Within ωB97M-V/C-PCM//B3LYP-D4, the wet-etch step in which H2SO4 in water breaks the In-As bond of the InAs cluster model In(OH)2(H2O)-AsH2 (3 further explicit waters, etchant at 1 mol/L, its parts already together, a path on which the metal first binds the new group) (remark: this method missed its lab check; the metal has fewer neighbors than in many solids, so may react far more easily than its film; the metal may hold too few waters; ωB97M-V's barriers on metals are below measured ones) is found to have an activation free energy at 25 °C (largest rise from the reactants or any earlier minimum) of 108.1 kJ mol⁻¹ and a decadic logarithm of the Eyring–Polanyi rate per bond in s⁻¹ at 25 °C with the pre-formed etchant complex at 1 mol dm⁻³ of -6.1.

the aqueous cleavage of the Si-N bond of Si(OH)3-NH2 (a cluster model of silicon nitride) by water (helped by NH4⁺) (3 further explicit waters, etchant at 1 mol/L, associative path) was studied in ωB97M-V/C-PCM//B3LYP-D4 (remark: this method missed its lab check; ωB97M-V's Si-N barriers are far below those from measured etch rates), where its activation free energy at 25 °C (largest rise from the reactants or any earlier minimum) equals 41.4 kJ mol⁻¹ and its log10 of the Eyring rate constant per bond (s⁻¹) at 25 °C and 1 M etchant equals 5.5.

Within ωB97M-V/C-PCM//B3LYP-D4, OH⁻-mediated In–P bond scission in the InP model cluster In(OH)2(H2O)-PH2 in water (3 further explicit waters, etchant at 1 mol/L, hydrolysis) (remark: this method missed its lab check; the metal has fewer neighbors than in many solids, so may react far more easily than its film; the metal may hold too few waters; ωB97M-V's barriers on metals are below measured ones) is found to have an activation free energy at 25 °C (largest rise from the reactants or any earlier minimum) of 127.1 kJ mol⁻¹ and a log10 of the Eyring rate constant per bond (s⁻¹) at 25 °C and 1 M etchant of -9.5.

the wet-etch reaction in which liquid water breaks the Si-Si bond of silicon modeled as a SiH2(OH)-SiH2OH cluster (3 further explicit waters, in pure water, an alternative to the lowest path found, associative path) was studied in r2SCAN-D4/SMD//B3LYP-D4 (remark: this method missed its lab check), where its activation free energy at 25 °C (largest rise from the reactants or any earlier minimum) equals 106.7 kJ mol⁻¹.

the acetic acid attack in water that cleaves the Si–O bond of a Si(OSiH3)F2-OSiH3 cluster used to model SiO2 (3 further explicit waters, etchant at 1 mol/L, associative path) was studied in ωB97M-V/C-PCM//B3LYP-D4 (remark: this method missed its lab check), where its activation free energy at 25 °C (largest rise from the reactants or any earlier minimum) equals 80.3 kJ mol⁻¹ and its log10 of the Eyring rate constant per bond (s⁻¹) at 25 °C and 1 M etchant equals -1.3.

the Si–H oxidation reaction between SiHF2-H and H2O2 in water (3 further explicit waters, etchant at 1 mol/L, multistep oxidation) was studied in PBE0-D3(BJ)/SMD//B3LYP-D4 (remark: this method missed its lab check), where its activation free energy at 25 °C (largest rise from the reactants or any earlier minimum) equals 68.7 kJ mol⁻¹ and its log10 of the Eyring rate constant per bond (s⁻¹) at 25 °C and 1 M etchant equals 0.7.

Within PBE0-D3(BJ)/SMD//B3LYP-D4, H3O⁺-assisted hydrolysis of SiF3–OSiF3 (a cluster mimicking SiO2) at the Si–O bond in water (3 further explicit waters, etchant at 1 mol/L, associative path) (remark: this method missed its lab check; probably too high, as the hydronium must stay beside the bond) is found to have an activation free energy at 25 °C (largest rise from the reactants or any earlier minimum) of 65.6 kJ mol⁻¹ and a log10 of the Eyring rate constant per bond (s⁻¹) at 25 °C and 1 M etchant of 1.3.

Within LC-ωPBE-D3(BJ)/SMD//B3LYP-D4, the aqueous cleavage of the Si-O bond of SiF3-OSi(CH3)3 (a cluster model of a silylated oxide or low-k film) by HF with H3O⁺ (3 further explicit waters, etchant at 1 mol/L, its parts already together, associative path) (remark: this method missed its lab check) is found to have an activation free energy at 25 °C (largest rise from the reactants or any earlier minimum) of 59.5 kJ mol⁻¹ and a decadic logarithm of the Eyring–Polanyi rate per bond in s⁻¹ at 25 °C with the pre-formed etchant complex at 1 mol dm⁻³ of 2.4.

Within ωB97M-V/SMD//B3LYP-D4, aqueous Si-Ge scission with F⁻ as the etching species (SiH(SiH3)2-GeH3 cluster for SiGe) (3 further explicit waters, etchant at 1 mol/L, an alternative to the lowest path found, direct path with no adduct) (remark: this method missed its lab check; ωB97M-V's barriers for Ge and SiGe are far above those from measured etch rates) is found to have an activation free energy at 25 °C (largest rise from the reactants or any earlier minimum) of 93.1 kJ mol⁻¹.

Si–Si bond cleavage in SiH2(OH)-Si(SiH3)(GeH3)2 (SiGe cluster model) by H2O in aqueous solution (3 further explicit waters, in pure water, an alternative to the lowest path found, associative path) was studied in LC-ωPBE-D3(BJ)/SMD//B3LYP-D4 (remark: this method missed its lab check), where its activation free energy at 25 °C (largest rise from the reactants or any earlier minimum) equals 99.1 kJ mol⁻¹.

the aqueous oxidation of the Si-C bond of Si(OH)3-CH3 (a cluster model of a low-k organosilicate) by HO2⁻ (3 further explicit waters, etchant at 1 mol/L, multistep oxidation) was studied in LC-ωPBE-D3(BJ)/SMD//B3LYP-D4 (remark: this method missed its lab check), where its activation free energy at 25 °C (largest rise from the reactants or any earlier minimum) equals 156.5 kJ mol⁻¹ and its log10 of the Eyring rate constant per bond (s⁻¹) at 25 °C and 1 M etchant equals -14.6.

Within r2SCAN-D4/SMD//B3LYP-D4, the wet-etch step in which HF in water breaks the In-O bond of the In2O3 cluster model In(OH)2(H2O)-OIn(OH)2(H2O) (3 further explicit waters, etchant at 1 mol/L, an alternative to the lowest path found, a path on which the metal first binds the new group) (remark: this method missed its lab check; the metal has fewer neighbors than in many solids, so may react far more easily than its film; the metal may hold too few waters; ωB97M-V's barriers on metals are below measured ones; forms with a further bridge, which can be much lower, were left out) is found to have an activation free energy at 25 °C (largest rise from the reactants or any earlier minimum) of 63.3 kJ mol⁻¹.

the aqueous reaction of water with the SiGe model cluster Ge(SiH3)2F-SiH3 that breaks the Ge–Si bond (3 further explicit waters, in pure water, associative path) was studied in ωB97M-V/C-PCM//B3LYP-D4 (remark: this method missed its lab check; ωB97M-V's barriers for Ge and SiGe are far above those from measured etch rates), where its activation free energy at 25 °C (largest rise from the reactants or any earlier minimum) equals 175.2 kJ mol⁻¹ and its log10 k (Eyring, per bond, k in s⁻¹, 25 °C, pure water) equals -17.9.

Within PBE0-D3(BJ)/SMD//B3LYP-D4, the aqueous cleavage of the Si-H bond of Si(BH3⁻)(SiH3)(OH)-H (a cluster model of silicon with boron) by HF2⁻ (3 further explicit waters, etchant at 1 mol/L, direct path with no adduct) (remark: this method missed its lab check; continuum solvation is poor at so high a charge) is found to have an activation free energy at 25 °C (largest rise from the reactants or any earlier minimum) of 100.1 kJ mol⁻¹ and a log10 of the Eyring rate constant per bond (s⁻¹) at 25 °C and 1 M etchant of -4.7.

the cleavage of the Si-O bond in Si(SiH3)3-OH (Si cluster model) by aqueous H3PO4 (3 further explicit waters, etchant at 1 mol/L, direct path with no adduct) was studied in r2SCAN-D4/SMD//B3LYP-D4 (remark: this method missed its lab check), where its activation free energy at 25 °C (largest rise from the reactants or any earlier minimum) equals 60.3 kJ mol⁻¹ and its log10 of the Eyring rate constant per bond (s⁻¹) at 25 °C and 1 M etchant equals 2.2.

Within r2SCAN-D4/SMD//B3LYP-D4, the aqueous cleavage of the Al-O bond of [Al(OH)3-OSi(OH)3]⁻ (a cluster model of a silicate of Al) by HF with H3O⁺ (3 further explicit waters, etchant at 1 mol/L, its parts already together, a path on which the metal first binds the new group) (remark: this method missed its lab check; the metal has fewer neighbors than in many solids, so may react far more easily than its film; the metal may hold too few waters; ωB97M-V's barriers on metals are below measured ones; forms with a further bridge, which can be much lower, were left out) is found to have an activation free energy at 25 °C (largest rise from the reactants or any earlier minimum) of 41.2 kJ mol⁻¹ and a decadic logarithm of the Eyring–Polanyi rate per bond in s⁻¹ at 25 °C with the pre-formed etchant complex at 1 mol dm⁻³ of 5.6.

aqueous Ga-N scission with F⁻ as the etching species (Ga(OH)2(H2O)-NHGa(OH)2(H2O) cluster for GaN) (3 further explicit waters, etchant at 1 mol/L, a path on which the metal first binds the new group) was studied in ωB97M-V/SMD//B3LYP-D4 (remark: this method missed its lab check; the metal has fewer neighbors than in many solids, so may react far more easily than its film; the metal may hold too few waters; ωB97M-V's barriers on metals are below measured ones; forms with a further bridge, which can be much lower, were left out), where its activation free energy at 25 °C (largest rise from the reactants or any earlier minimum) equals 52.9 kJ mol⁻¹ and its log10 of the Eyring rate constant per bond (s⁻¹) at 25 °C and 1 M etchant equals 3.5.

Within r2SCAN-D4/SMD//B3LYP-D4, the wet-etch step in which HCl in water breaks the In-As bond of the InAs cluster model In(OH)2(H2O)-AsH2 (3 further explicit waters, etchant at 1 mol/L, its parts already together, a path on which the metal first binds the new group) (remark: this method missed its lab check; the metal has fewer neighbors than in many solids, so may react far more easily than its film; the metal may hold too few waters; ωB97M-V's barriers on metals are below measured ones) is found to have an activation free energy at 25 °C (largest rise from the reactants or any earlier minimum) of 89.6 kJ mol⁻¹ and a decadic logarithm of the Eyring–Polanyi rate per bond in s⁻¹ at 25 °C with the pre-formed etchant complex at 1 mol dm⁻³ of -2.9.

the wet-etch step in which HF in water breaks the Si-O bond of the SiO2 cluster model Si(OH)F2-OSiH3 (3 further explicit waters, etchant at 1 mol/L, an alternative to the lowest path found, associative path) was studied in r2SCAN-D4/SMD//B3LYP-D4 (remark: this method missed its lab check), where its activation free energy at 25 °C (largest rise from the reactants or any earlier minimum) equals 29.5 kJ mol⁻¹.

Within LC-ωPBE-D3(BJ)/SMD//B3LYP-D4, acid hydrolysis of the Si–N bond in the silicon nitride cluster model Si(NH2)2F-NHSiH3 by H3O⁺ in aqueous solution (2 further explicit waters, etchant at 1 mol/L, associative path) (remark: this method missed its lab check; probably overstates the barrier, as another protonated group would leave first; another path, with a much lower barrier, may be taken instead; ωB97M-V's Si-N barriers are far below those from measured etch rates) is found to have an activation free energy at 25 °C (largest rise from the reactants or any earlier minimum) of 38.7 kJ mol⁻¹ and a log10 of the Eyring rate constant per bond (s⁻¹) at 25 °C and 1 M etchant of 6.0.

Within PBE0-D3(BJ)/SMD//B3LYP-D4, B–O bond cleavage in BF2-OSi(OH)3 (a borosilicate glass cluster model) by HF2⁻ in aqueous solution (3 further explicit waters, etchant at 1 mol/L, associative path) (remark: this method missed its lab check; rough, as its top isn't a saddle; a lower path may exist) is found to have an activation free energy at 25 °C (largest rise from the reactants or any earlier minimum) of 110.9 kJ mol⁻¹ and a log10 of the Eyring rate constant per bond (s⁻¹) at 25 °C and 1 M etchant of -6.6.

Within r2SCAN-D4/SMD//B3LYP-D4, the aqueous cleavage of the Ge-O bond of GeH(GeH3)2-OH (a cluster model of germanium) by F⁻ (3 further explicit waters, etchant at 1 mol/L, associative path) (remark: this method missed its lab check; rough, as its top isn't a saddle) is found to have an activation free energy at 25 °C (largest rise from the reactants or any earlier minimum) of 82.6 kJ mol⁻¹ and a log10 of the Eyring rate constant per bond (s⁻¹) at 25 °C and 1 M etchant of -1.7.

the aqueous oxidation of the Si-Si bond of SiH2(OH)-Si(SiH3)(GeH3)2 (a cluster model of SiGe) by peracetic acid (3 further explicit waters, etchant at 1 mol/L, an alternative to the lowest path found, one-step oxidation) was studied in ωB97M-V/C-PCM//B3LYP-D4 (remark: this method missed its lab check), where its activation free energy at 25 °C (largest rise from the reactants or any earlier minimum) equals 104.2 kJ mol⁻¹.

the aqueous cleavage of the Si-N bond of Si(OSiH3)2(OH)-NHSiH3 (a cluster model of silicon oxynitride) by HF (3 further explicit waters, etchant at 1 mol/L, associative path) was studied in LC-ωPBE-D3(BJ)/SMD//B3LYP-D4 (remark: this method missed its lab check; ωB97M-V's Si-N barriers are far below those from measured etch rates), where its activation free energy at 25 °C (largest rise from the reactants or any earlier minimum) equals 56.2 kJ mol⁻¹ and its log10 of the Eyring rate constant per bond (s⁻¹) at 25 °C and 1 M etchant equals 3.0.